## the reaction MoCp(CO)2(NO)* → Mo(CO)2(NO)* + (Cp)* on Mo(110) precovered with 11.4 H per nm², 1.75 nm² cell
r2SCAN+rVV10//rev-vdW-DF2 results
remark: the same calculation in rev-vdW-DF2 missed its lab check on clean surfaces' barriers; DFT didn't follow the whole path
energy of the transition state relative to the gas-phase reactant: -1.36 eV

## reaction H2* → 2 H* on Si-terminated tetragonal MoSi2(112) precovered with 16.9 F per nm², supercell area of 1.24 nm²
rev-vdW-DF2 results
remark: this method missed its lab check on clean surfaces' barriers; the barrier may be too high, as the path starts above the reactants' lowest state; the surface itself rearranges; the layer rearranges into a higher form than its reference, and a lower one may exist; may include a further rebuilding of the surface; the saddle is mainly another motion than the bond's breaking
energy of the transition state relative to the gas-phase reactant: 1.20 eV

## reaction Rh(acac)(cod)* → Rh(CH3C(O)CHC(CH2)O)(cod)* + H* on Rh(111) precovered with 10.2 H per nm², 1.57 nm² cell, acac: acetylacetonate, cod: 1,5-cyclooctadiene
rev-vdW-DF2 results
remark: this method missed its lab check on clean surfaces' barriers; any barrier to entering the layer is left out
energy of the transition state relative to the gas-phase reactant: -1.75 eV

## elementary step SiF3I* + * → SiF3* + I* on CoSi2(111) with Si termination
RPBE//rev-vdW-DF2 results
energy of the transition state relative to the gas-phase reactant: 0.89 eV

## the reaction Ru(PhEt)(chd)* → Ru(cyclo[C(CHCH3)CHCHCHCHCH])(chd)* + H* on Ru(0001) precovered with 7.5 NH per nm², 1.59 nm² cell, PhEt: ethylbenzene, chd: 1,3-cyclohexadiene
r2SCAN+rVV10//rev-vdW-DF2 results
remark: the same calculation in rev-vdW-DF2 missed its lab check on clean surfaces' barriers; any barrier to entering the layer is left out
energy of the transition state relative to the gas-phase reactant: -0.96 eV

## reaction SiH2Cl2(a) → SiHCl2(a) + H(a) on RhSi(011) in the MnP structure with Si termination (axes b < a < c)
RPBE//rev-vdW-DF2 results
energy of the transition state relative to the gas-phase reactant: 0.26 eV

## AlH2F* → AlHF* + H* on Al/Ir-terminated IrAl(110)
rev-vdW-DF2 results
remark: this method missed its lab check
energy of the transition state relative to the gas-phase reactant: -3.42 eV

## the reaction AlH(CH3)2* → AlH(CH3)* + CH3* on Al-terminated RuAl(100) precovered with 22.3 Ru per nm², 1.07 nm² cell
RPBE//rev-vdW-DF2 results
remark: the barrier may be far too high, as the path may not begin at the reactant's lowest pose; the program warned about an electronic state; the layer is metastable; further bonds break past the saddle
energy of the transition state relative to the gas-phase reactant: -2.58 eV
energy of the transition state less that on the clean surface, both relative to the gas: -1.99 eV

## reaction AlH2(Me-amd)* → AlH(Me-amd)* + H* on Ir(111), Me-amd: N,N'-dimethylacetamidinate
optB88-vdW//rev-vdW-DF2 results
remark: the same calculation in rev-vdW-DF2 missed its lab check
energy of the transition state relative to the gas-phase reactant: -3.93 eV

## reaction Ti(N(CH3)2)4* → Ti(N(CH3)2)3* + N(CH3)2* on Si-terminated C54-TiSi2(111) precovered with 17.6 Ti per nm², supercell area of 1.82 nm²
r2SCAN+rVV10//rev-vdW-DF2 results
remark: the same calculation in rev-vdW-DF2 missed its lab check on clean surfaces' barriers; the barrier may be too high, as the path starts above the reactants' lowest state; the program warned about an electronic state
energy of the transition state relative to the gas-phase reactant: -3.29 eV

## the reaction Co(acac)2* → Co(acac)* + acac* on Co(0001), acac: acetylacetonate
RPBE//rev-vdW-DF2 results
remark: it probably has a faster way to split; only an estimate, as no saddle converged
energy of the transition state relative to the gas-phase reactant: 2.69 eV

## reaction AlH3(N(CH3)3)* → AlH3* + N(CH3)3* on Al-terminated θ-CuAl2(001) precovered with 2.2 acac per nm², 1.83 nm² cell, acac: acetylacetonate
RPBE//rev-vdW-DF2 results
remark: the layer has a lower arrangement that the search missed; the surface itself rearranges; the layer rearranges into a higher form than its reference, and a lower one may exist; only an estimate, as no saddle converged
energy of the transition state relative to the gas-phase reactant: 0.92 eV

## cleavage of bromine from surface-bound SiBr2Cl2, with SiBrCl2 and Br both staying adsorbed, on tetragonal WSi2(112) terminated by silicon
RPBE//rev-vdW-DF2 results
energy of the transition state relative to the gas-phase reactant: 0.84 eV

## surface reaction SiH2I2* → SiH2I* + I* on the Ni-terminated δ-Ni2Si(100) surface (axes b < a < c)
rev-vdW-DF2 results
remark: this method missed its lab check; it probably has a faster way to split
energy of the transition state relative to the gas-phase reactant: -2.34 eV

## reaction Ni(acac)2* → Ni(CH3C(O)CC(CH3)O)(acac)* + H* on Al/Ni-terminated NiAl(110) precovered with 1.2 acac per nm², 1.64 nm² cell, acac: acetylacetonate
rev-vdW-DF2 results
remark: this method missed its lab check on clean surfaces' barriers; any barrier to entering the layer is left out
energy of the transition state relative to the gas-phase reactant: -0.12 eV